Computed values

Calculations on L12 NbZn3 with PBE yield a density of states within about 0.2 eV of the Fermi level of 0.361 states/eV per atom, a mean Fermi velocity of 5.318 10⁵ m/s, a shear modulus (Hill average) of 72.23 GPa, a Young's modulus (Hill average) of 181.2 GPa, an elastic constant C11 of 193.3 GPa and an elastic constant C12 of 87.77 GPa.
Calculations on orthorhombic Rh2Co4Ni [Imm2, No. 44] (-2.4% biaxial strain in the (100) plane) with PBE yield a density of states within about 0.2 eV of the Fermi level of 1.314 states/eV per atom, a spin polarisation near the Fermi level of -32.81 %, a largest spin moment on one atom of 1.782 μB, an energy relative to the unstrained cell of 18.29 meV/atom and a mean in-plane stress, positive in tension of -10.50 GPa.